Computed values

crystal; symmetry; theory; bulk modulus [GPa]
MoRuIrO6; P3m1; PBEsol; 305
orthorhombic Sr2Mg2HfScPd4; C222, no. 21; PBEsol; 70
β-RbSiH3; -; PBEsol; 13
trigonal Mg2LaAs2; P-3m1, no. 164; PET-OMAD-S (machine-learned potential); 58
monoclinic Ba2SnGeO6; P21, no. 4; PBEsol; 59
Nb2CSi; P63/mmc; PBEsol; 221
TlInCd2F4Cl2; I4mm; rVV10; 38
CuAsN2; I-42d; PBEsol; 168
Tl4SbPBi2; I-4; MACE-MPA-0 (machine-learned potential); 32
Sc3ZnN; P63/m; PBEsol; 85
tetragonal YLuAgO2; I4mm, no. 107; MACE-MPA-0 (machine-learned potential); 65
trigonal PbGeSi4; P3m1, no. 156; PBEsol; 69
monoclinic NaSbOCl4; C2/m, no. 12; r2SCAN+D3(BJ); 28
orthorhombic BaScAgTe3; Cmcm, no. 63; PET-MAD-S 1.6 (machine-learned potential); 40
cubic Ca6HfSe2S6; Fm-3m, no. 225; PBEsol; 52
orthorhombic Pd3Cu; Pmmm, no. 47; PET-OMAD-S (machine-learned potential); 179
cubic K2SnNbO6; Fm-3m, no. 225; PBEsol; 157
Ta2Mo; Fmmm; PET-OMat-S (machine-learned potential); 204
hexagonal Ta2Nb2VN5; P-6m2, no. 187; PBEsol; 346
Be2ZnCdS4; Pm; optPBE-vdW; 72
monoclinic Ba4Tl3InBi3As; Cm, no. 8; MACE-MPA-0+D3(BJ) (machine-learned potential); 30
cubic TaPtIn; F-43m, no. 216; PBEsol; 177
In2GaAl2P5; I-4m2; PBEsol; 78
tetragonal Mg2CdZnO4; P4mm, no. 99; PBEsol; 155